First-principles data

crystal	case	theory	remark	binding energy per atom relative to isolated adatoms (positive = bound) [eV]	dissociation energy for loss of one atom as an isolated adatom [eV]	formation energy per atom with respect to bulk metal [eV]	E_b/n relative to isolated gas-phase atoms (positive = bound) [eV]	binding energy relative to separate adsorbed clusters of 3 and 2 atoms (positive if bound) [eV]
Cu(100)-supported Cu5 cluster	lowest form found, unreacted with the surface	RPBE	the same calculation in r2SCAN+rVV10 missed its lab check; a larger cell may hold a lower, longer shape	0.27	0.30	0.28	2.76	0.41